DFT results

clean TiN(100), ordered monolayer of the thiol C4H10S (R-SH → RS* + ½ H2, R = butyl)
functional: rev-vdW-DF2
remark: this kind of calculation missed its lab check
optimal packing density among 3.2, 3.74 and 4.48 (lowest energy per molecule): 3.20 molecules/nm²

clean (0001) facet of Ru, reaction HfCp(NMe2)3 → C11H22HfN3* + H* (by C-H scission; HfCp(NMe2)3 = (cyclopentadienyl)tris(dimethylamido)hafnium) at a full inhibitor layer of iodoethane (bound by EtI → C2H4* + I* + ½ H2; 2.5 per nm²), less one molecule per cell,, 1.57 nm² supercell
functional: rev-vdW-DF2//r2SCAN+rVV10
remark: not checked against measurements
ΔE‡ relative to the separated reactants: -0.81 eV
activation barrier from the adsorbed state: 0.97 eV
change in transition-state energy on inhibition, inhibited minus uninhibited, most favourable site on each surface: 1.53 eV
energy of the adsorbed products relative to the separated reactants: -1.41 eV